At the r2SCAN level, Fe5Pt4 (space group I4/mmm) shows an enthalpy of formation of -0.2 eV/atom.